Computed values

1. Ge₂SnF₈, free-standing 2D crystal: HSE06 electron affinity 2.96 eV
2. Bi₂SSeI₂ in Pm, free-standing 2D crystal, 3 ML: LDA calculated band gap 1.17 eV
3. Ca₂Zn₃Ge in Pmc2₁, (1 1 0) surface plane, d_slab = 11.4 Å: HISS density of states within about 0.2 eV of the Fermi level 0.316 states/eV per atom
4. Zn3Se2Te in P63mc, (10-10) surface, 7.1 Å film: LDA (remark: doubtful: it includes the strain energy of another functional's geometry) surface energy 0.45 J/m²